Calculated properties

AlB2-type zirconium diboride, under biaxial strain of -1.2% in the (0001) plane by GGA-PBEsol → DOS near E_F (about ±0.2 eV) 0.100 states/eV per atom
PdAg3Cu2Sn2 [Pm] by PET-MAD-S 1.6 (machine-learned potential) (remark: without LO-TO splitting) → top zone-centre optical mode 180 cm⁻¹
MoSTe, free-standing 2D crystal, -1% uniaxial strain along the shortest lattice vector by GGA-PBE (remark: doubtful) → m_e* 0.70 m₀
tetragonal tungsten trioxide [P4/nmm] by LDA (remark: doubtful: it includes the strain energy of another functional's geometry) → formation energy -2.49 eV per atom; vs observed: WO3 (yellow, P21/c): formation enthalpy = -840 kJ/mol (298 K)
PtNi2 [I4/mmm] by r²SCAN → DOS near E_F (about ±0.2 eV) 1.173 states/eV per atom, Fermi velocity averaged over the Fermi surface 3.410 10⁵ m/s, spin polarization near the Fermi level -70.72 %, highest spin magnetic moment among all atomic sites 0.883 μ_B
SnGeSi3 [Cm] by vdW-DF-cx → hole eff. mass (directional harmonic avg.) 0.142 m₀
ScGa2AlO6 [R3], -1.2% [0001] uniaxial strain by GGA-PBEsol → lattice parameter a 5.055 Å, c-axis lattice parameter 13.25 Å, ρ_calc 5.221 g/cm³, mean distance to the closest neighbouring atom 1.922 Å, shortest center-to-vertex distance in the Sc coordination polyhedron 2.024 Å, longest Sc–neighbour distance in the first coordination sphere 2.188 Å
ScInGa2O6 [P3m1], at p = 2 GPa by SevenNet-0 (machine-learned potential) → average volume per atom 11.8 Å3/atom
CdNi2O4 [Fd-3m] by GGA-PBEsol → highest spin magnetic moment among all atomic sites 0.725 μ_B
tin telluride [R-3m], using the GeTe cell parameters by GGA-PBEsol (remark: doubtful) → DOS near E_F (about ±0.2 eV) 0.124 states/eV per atom
ZrPb4Ge5 [I-4] by r²SCAN → m_e* 0.41 m₀
GeSi2 [Cm], +2% [100] uniaxial strain by GGA-PBEsol → average volume per atom 21.2 Å3/atom
antimony trisulfide, free-standing 2D crystal, in-plane ε_xx = ε_yy = +0.8% by revPBE+D3(BJ) → energy difference ΔE with respect to the unstrained lattice 0.841 meV/atom, mean in-plane 2D stress (positive = tensile) 0.482 N/m
LiBiTe2 [R3m] by PET-MAD-S 1.6 (machine-learned potential) → lowest zone-centre optic mode frequency (negative when imaginary) 37.12 cm⁻¹
titanium disulfide, free-standing 2D crystal by GGA-PBEsol → lattice parameter a 3.289 Å, mean distance to the closest neighbouring atom 2.424 Å, thickness between the outermost atoms 3.014 Å
TiSiN2O [Cc], at p = 4 GPa by MS2 (remark: doubtful) → m_e* 3.45 m₀
Sr3CuFe2O6 [P4/mmm] by GGA-PBEsol → net magnetization 0.56 μB/atom
sinoite (disilicon dinitride oxide) by GGA-PBE → longest N–neighbour distance in the first coordination sphere 1.742 Å
Sb4SeTe5 [P1] by r2SCAN+D3(BJ) (remark: doubtful: the gap is so narrow that the bands may be inverted) → m_e* 0.20 m₀
VTaO4 [I41md] by GGA-PBEsol → net magnetization 0.33 μB/atom
HfZr3O8 [I-42m] by GGA-PBEsol (remark: doubtful) → hole eff. mass (directional harmonic avg.) 1.678 m₀
WSeO6 [P4mm] by PET-OMAD-S (machine-learned potential) → average volume per atom 13.0 Å3/atom
IrRh2Co3 [Cm] by LDA → net magnetization 0.85 μB/atom
Cs2FCl [R-3m] by revPBE+D3(BJ) (remark: doubtful) → hole eff. mass (directional harmonic avg.) 2.885 m₀